Simulation summary

Formula & Symmetry & Method & Result \\
\hline
orthorhombic BiPbAu$_2$ & Amm2 & r2SCAN meta-GGA & electrons per atom (filled shells, Au 5d) 9.7; band centre from the Fermi level (filled shells, Au 5d) -4.61 eV; electrons per atom (filled shells, Pb 6s) 1.9; band centre from the Fermi level (filled shells, Pb 6s) -8.23 eV; electrons per atom (filled shells, Pb 6p) 2.3; band centre from the Fermi level (filled shells, Pb 6p) -3.27 eV \\
TaBr2F2 & Immm & r2SCAN+rVV10 & elastic constant (C44) 12.1 GPa; elastic constant (C55) 10.2 GPa; elastic constant (C66) 10.4 GPa \\
monoclinic CeCaTl$_2$Se$_4$ & P2/m & r2SCAN with spin–orbit coupling & valence spin splitting 0.00 meV; valence spin splitting coefficient α 0.00 eV Å; conduction spin splitting 0.00 meV; conduction spin splitting coefficient α 0.00 eV Å \\
La6As5F & C2/m & r2SCAN+rVV10 & electrons per atom (filled shells, As 4p) 3.7; band centre from the Fermi level (filled shells, As 4p) -2.53 eV; electrons per atom (filled shells, F 2p) 5.6; band centre from the Fermi level (filled shells, F 2p) -6.78 eV \\
trigonal ordered W$_{0.5}$Mo$_{0.5}$TeSe & P3m1 & r2SCAN+rVV10 shifted to the HSE06 gap & refractive index at long wavelengths 3.78; electronic permittivity 14.3; refractive index at 589 nm 4.31; birefringence at long wavelengths 0.791; birefringence at 589 nm 0.863; onset of direct absorption at 1 per μm 1.49 eV \\
monoclinic PtTeI$_2$ & P2$_1$/m & r2SCAN+rVV10 & nearest neighbours (Pt–Te) 2.60 Å; nearest neighbours (Pt–I) 2.76 Å; nearest neighbours (Te–I) 3.17 Å \\
C5H6N6S4 & P-1 & r2SCAN+rVV10 & distance to the next valence band 0.06 eV \\
hexagonal RuCs$_2$O$_3$ & P$\bar{6}$2c & r2SCAN+rVV10 & Neel temperature 3.5 K; mean field temperature 4.4 K; Curie Weiss temperature -5.4 K; magnon bandwidth 1.3 meV \\